Simulation summary

PtPb₂ in No. 225; SOGGA; elastic constant C44 11.40 GPa; Poisson's ratio (Hill average) 0.409; longitudinal speed of sound in a polycrystal 2.850 km/s; transverse speed of sound in a polycrystal 1.119 km/s; elastic Debye temperature 129.5 K
Zr₂TaIn in No. 123; PBEsol; density of states within about 0.2 eV of the Fermi level 0.986 states/eV per atom; mean Fermi velocity 3.476 10⁵ m/s; shear modulus (Hill average) 44.37 GPa; Young's modulus (Hill average) 118.4 GPa; elastic constant C11 158.3 GPa; elastic constant C12 118.7 GPa
ordered SnTe₀.₇₅Se₀.₂₅ in No. 5; r²SCAN; mean distance from the Sn site to its 6 nearest neighbours 3.206 Å
TiIr in Cmmm, +1.5% biaxial strain in the (001) plane; GAM; density of states within about 0.2 eV of the Fermi level 0.871 states/eV per atom; mean Fermi velocity 3.511 10⁵ m/s; energy relative to the unstrained cell 7.112 meV/atom; mean in-plane stress, positive in tension 6.364 GPa
Pd₃AgCu₂ in No. 164; EAM (force field); volume 14 Å³ per atom
ZnSiAs2 in R3m, +2% biaxial strain in the (11-20) plane; r²SCAN; lowest optical phonon at the zone centre (negative if imaginary) 68.86 cm⁻¹
ZrIr₂Ni in No. 123; PET-OMat-S (machine-learned potential); lowest optical phonon at the zone centre (negative if imaginary) 124.5 cm⁻¹
In₃GaP₃As in No. 6, -0.75% equibiaxial strain in (001); PET-OMAD-S+D3(BJ) (machine-learned potential); lowest optical phonon at the zone centre (negative if imaginary) 49.71 cm⁻¹